Simulation summary

Compound & Space group & Method & Result \\
\hline
Zr$_3$ZnO & Cmcm, orthorhombic & r²SCAN & phonon-limited resistivity at 300 K along the best direction in r2SCAN 28.18 μΩ cm \\
ordered Cu$_2$Te$_{2.5}$S$_{0.5}$ & Pmmn, orthorhombic & r²SCAN & phonon-limited resistivity at 300 K along the best direction in r2SCAN 72.66 μΩ cm \\
oP10-chromium tetraboride & - & r²SCAN & phonon-limited resistivity at 300 K along the best direction in r2SCAN 10.74 μΩ cm \\
Ag$_3$Al$_5$ & Cm, monoclinic & r²SCAN & phonon-limited resistivity at 300 K along the best direction in r2SCAN 6.78 μΩ cm; ratio of the highest to the lowest resistivity by direction in r2SCAN 1.14; phonon-limited resistivity at 77 K by Ziman's formula in r2SCAN 0.92 μΩ cm; rise of the phonon-limited resistivity with temperature at 300 K in r2SCAN 0.381 % per K; Drude lifetime of the electrons at 300 K in r2SCAN 16.8 fs; plasma energy in r2SCAN 6.42 eV \\
In5Bi2Te & Cm & r²SCAN & phonon-limited resistivity at 300 K along the best direction in r2SCAN 45.17 μΩ cm \\
CaRuB & P4/nmm & r²SCAN & phonon-limited resistivity at 300 K along the best direction in r2SCAN 15.07 μΩ cm; ratio of the highest to the lowest resistivity by direction in r2SCAN 3.77; phonon-limited resistivity at 77 K by Ziman's formula in r2SCAN 2.48 μΩ cm; rise of the phonon-limited resistivity with temperature at 300 K in r2SCAN 0.401 % per K; Drude lifetime of the electrons at 300 K in r2SCAN 16.9 fs; plasma energy in r2SCAN 3.81 eV \\
Sc5Se6 & C2/m & r²SCAN & phonon-limited resistivity at 300 K along the best direction in r2SCAN 29.22 μΩ cm \\
Zr3NiC & Cmcm & r²SCAN & phonon-limited resistivity at 300 K along the best direction in r2SCAN 31.93 μΩ cm \\
Ti$_3$ON & R3c, rhombohedral & r²SCAN & phonon-limited resistivity at 300 K along the best direction in r2SCAN 65.29 μΩ cm; ratio of the highest to the lowest resistivity by direction in r2SCAN 1.19; phonon-limited resistivity at 77 K by Ziman's formula in r2SCAN 5.22 μΩ cm; rise of the phonon-limited resistivity with temperature at 300 K in r2SCAN 0.433 % per K; Drude lifetime of the electrons at 300 K in r2SCAN 7.0 fs; plasma energy in r2SCAN 3.10 eV \\
δ-FeAl$_3$Si$_2$ & Pbcn, orthorhombic & r²SCAN & phonon-limited resistivity at 300 K along the best direction in r2SCAN 42.83 μΩ cm \\
Ta$_4$CoAs & P4/mcc, tetragonal & r²SCAN & phonon-limited resistivity at 300 K along the best direction in r2SCAN 69.10 μΩ cm; ratio of the highest to the lowest resistivity by direction in r2SCAN 1.54; phonon-limited resistivity at 77 K by Ziman's formula in r2SCAN 14.76 μΩ cm; rise of the phonon-limited resistivity with temperature at 300 K in r2SCAN 0.361 % per K; Drude lifetime of the electrons at 300 K 13.35 fs; plasma energy in r2SCAN 2.01 eV \\
Th$_2$CN & R$\bar{3}$m, rhombohedral & r²SCAN & phonon-limited resistivity at 300 K along the best direction in r2SCAN 22.78 μΩ cm \\
Y$_6$PtS$_5$ & C2/m, monoclinic & r²SCAN & phonon-limited resistivity at 300 K along the best direction in r2SCAN 52.96 μΩ cm \\
TiSn$_2$ & Fddd, orthorhombic & r²SCAN & phonon-limited resistivity at 300 K along the best direction in r2SCAN 17.50 μΩ cm; ratio of the highest to the lowest resistivity by direction in r2SCAN 1.25; phonon-limited resistivity at 77 K by Ziman's formula in r2SCAN 3.03 μΩ cm; rise of the phonon-limited resistivity with temperature at 300 K in r2SCAN 0.361 % per K; Drude lifetime of the electrons at 300 K in r2SCAN 15.4 fs; plasma energy in r2SCAN 4.10 eV \\
Hf2SnC MAX phase & P63/mmc & r²SCAN & phonon-limited resistivity at 300 K along the best direction in r2SCAN 12.80 μΩ cm \\
Ba$_2$Ni$_5$Si$_4$ & C2/m, monoclinic & r²SCAN & phonon-limited resistivity at 300 K along the best direction in r2SCAN 33.48 μΩ cm \\
Pd$_3$Te$_4$ & C2/m, monoclinic & r²SCAN & phonon-limited resistivity at 300 K along the best direction in r2SCAN 28.70 μΩ cm \\
YMg$_9$Ag$_3$ & C2/m, monoclinic & r²SCAN & phonon-limited resistivity at 300 K along the best direction in r2SCAN 14.82 μΩ cm \\
Hf$_2$MoAl$_3$ & R$\bar{3}$m, rhombohedral & r²SCAN & phonon-limited resistivity at 300 K along the best direction in r2SCAN 22.63 μΩ cm; ratio of the highest to the lowest resistivity by direction in r2SCAN 2.16; phonon-limited resistivity at 77 K by Ziman's formula in r2SCAN 5.71 μΩ cm; rise of the phonon-limited resistivity with temperature at 300 K in r2SCAN 0.362 % per K; Drude lifetime of the electrons at 300 K in r2SCAN 9.3 fs; plasma energy in r2SCAN 3.86 eV \\
ThRu$_3$C & Pm$\bar{3}$m, cubic & r²SCAN & phonon-limited resistivity at 300 K along the best direction in r2SCAN 11.53 μΩ cm \\
HoPt$_4$B & P6/mmm, hexagonal & r²SCAN & phonon-limited resistivity at 300 K along the best direction in r2SCAN 17.52 μΩ cm \\
La$_2$PdCu$_3$ & Fmmm, orthorhombic & r²SCAN & phonon-limited resistivity at 300 K along the best direction in r2SCAN 31.79 μΩ cm; ratio of the highest to the lowest resistivity by direction in r2SCAN 1.50; phonon-limited resistivity at 77 K by Ziman's formula in r2SCAN 7.70 μΩ cm; rise of the phonon-limited resistivity with temperature at 300 K in r2SCAN 0.343 % per K; Drude lifetime of the electrons at 300 K in r2SCAN 7.2 fs; plasma energy in r2SCAN 4.33 eV \\
ScTi2N2 & R-3m & r²SCAN & phonon-limited resistivity at 300 K along the best direction in r2SCAN 37.14 μΩ cm; ratio of the highest to the lowest resistivity by direction in r2SCAN 1.09; phonon-limited resistivity at 77 K by Ziman's formula in r2SCAN 2.41 μΩ cm; rise of the phonon-limited resistivity with temperature at 300 K in r2SCAN 0.448 % per K; Drude lifetime of the electrons at 300 K in r2SCAN 12.6 fs; plasma energy in r2SCAN 3.19 eV \\
Ca$_3$Pd$_7$Si$_4$ & C2/m, monoclinic & r²SCAN & phonon-limited resistivity at 300 K along the best direction in r2SCAN 35.29 μΩ cm \\